1. stannite-type copper zinc tin sulfide, uniaxial [100] strain of -1.5%: GGA-PBEsol energy relative to the unstrained cell 0.666 meV/atom, uniaxial stress, positive in tension -0.731 GPa
2. half-Heusler MnCoTe, uniaxial [111] strain of +3%: rMS-RPBEl volume 16.7 Å³/atom
3. MgCu4Te2Se3 (P1): AM05 density of states within about 0.2 eV of the Fermi level 0.670 states/eV per atom
4. ordered Mg0.5Hg0.5S (R-3m): GGA-PBEsol (remark: doubtful) mean electron mass 0.27 m_e
5. CuAlSTe (Cc): WC (remark: doubtful: it includes the strain energy of another functional's geometry) energy of formation -0.52 eV/atom
6. ZnSnSe3 (R-3): GGA-PBEsol (remark: doubtful: the gap is so narrow that the bands may be inverted) hole mass (harmonic mean over directions) 0.367 m_e
7. NiPt (R-3m), +2.25% biaxial strain in the (10-10) plane, other dimensions held: CHGNet 0.3.0 (machine-learned potential) energy relative to the unstrained cell 15.91 meV/atom, mean in-plane stress, positive in tension 7.750 GPa
8. ordered Al0.5In0.5N (P-4m2), uniaxial [100] strain of +3%: SOGGA11 (remark: doubtful) mean electronic relative permittivity 6.179, long-wavelength refractive index (mean over directions) 2.486
9. YCuInGa4 (P4/mmm): r²SCAN volume 18.9 Å³/atom
10. LiTaOsSi (F-43m): PET-OMat-S+D3(BJ) (machine-learned potential) (remark: without LO-TO splitting) top optical phonon 465 cm-1
11. BaPt2Au4 (I4/mmm): GGA-PBEsol energy of formation -0.32 eV/atom
12. LaRu2Si2N (I4/mmm): PET-OMat-S (machine-learned potential) energy of formation -0.93 eV/atom
13. ZrTiAg (I4mm): HSE06 volume 19.2 Å³/atom
14. Rb2NaIrO6 (Fm-3m): SevenNet-0 (machine-learned potential) bulk modulus 38 GPa
15. WPtRu (P4/nmm): GGA-PBEsol density of states within about 0.2 eV of the Fermi level 0.574 states/eV per atom, shear modulus (Hill average) 143.4 GPa, Young's modulus (Hill average) 372.9 GPa, elastic constant C11 636.3 GPa, elastic constant C12 92.90 GPa, elastic constant C13 206.3 GPa
16. Sc3RuAl3Sn2 (P-62m): LDA calculated band gap 0.00 eV
17. Al3CuNi2 (Imma): EAM (force field) volume 16.4 Å³/atom
18. Ra2ZrSnO6 (Fm-3m): r2SCAN+D3(BJ) (remark: doubtful: it includes the strain energy of another functional's geometry) energy of formation -3.03 eV/atom
19. LaTi2Al4 (I4/mmm): r²SCAN density 4.212 g/cm³, mean distance to the nearest neighbour 2.783 Å, lattice constant a 7.066 Å, lattice constant c 5.409 Å, mean distance from the Ti site to its 10 nearest neighbours 2.856 Å
20. InPSSe3 (P1): r2SCANh calculated smallest direct gap 2.984 eV
21. Pd2Zn3 (R-3m): HSE06 density of states within about 0.2 eV of the Fermi level 0.162 states/eV per atom
22. Cs2TlCl5 (I4mm): HSE06+BSE binding energy of the lowest direct exciton 1.689 eV, energy of the lowest bright exciton 2.313 eV
23. Ba2IrCu (R3m): GGA-PBEsol density of states within about 0.2 eV of the Fermi level 0.469 states/eV per atom
24. ordered Ge0.25Sn0.75S1.75Se0.25 (P3m1): mTASK calculated band gap 0.86 eV